Computed values

Crystal, Symmetry, Functional, Result
Zr2ZnGa2, C2/m, DFT-r2SCAN, reflectivity (450 nm) 44 %; reflectivity (550 nm) 46 %; reflectivity (633 nm) 50 %; reflectivity (650 nm) 50 %
GaYBa2Te5, "Cmc2_1, #36", r2SCAN+rVV10 shifted to the HSE06 gap, real part of the refractive index for E ∥ a at 589 nm 3.08; real part of the refractive index for E ∥ b at 589 nm 2.89; nc(589 nm) 2.93